At the r²SCAN level, HgZn4S2Te3 (space group Cm) shows a volume of 25.8 Å³ per atom.

According to PBEsol, tetragonal Hf5MoRu4 (space group No. 123) has a volume of 16.8 Å³ per atom.

At the r²SCAN level, tetragonal Co2Fe2Pd (space group No. 139) shows a volume of 12.2 Å³ per atom.

At the HSE06 level, monoclinic Co2Ni5Pd2 (space group No. 12) (remark: doubtful: it relaxed to a cell whose proportions differ from the given one's by over 8%) shows a volume of 12.7 Å³ per atom.

According to r²SCAN, hexagonal Ba2CuZn (space group No. 194) has a volume of 38.0 Å³ per atom.

According to BEEF-vdW, cubic CoHf6Pt (space group No. 200) has a volume of 19.4 Å³ per atom.

According to PET-MAD-S 1.6 (machine-learned potential), monoclinic Ca3O12SrZr4 (space group No. 6) has a volume of 13.1 Å³ per atom.

According to vdW-DF-cx, cubic O6ScSr2Ti (space group No. 225) has a volume of 12.8 Å³ per atom.

According to MS-B86bl, orthorhombic HfNi2Si4Ti3 (space group No. 38) has a volume of 14.3 Å³ per atom.

According to PBEsol, orthorhombic N4PSbU4 (space group No. 65) has a volume of 16.7 Å³ per atom.

According to PBEsol, orthorhombic CPbSn2 (space group No. 31) has a volume of 25.9 Å³ per atom.

According to r²SCAN, tetragonal TiZnZr4 (space group No. 123) has a volume of 20.7 Å³ per atom.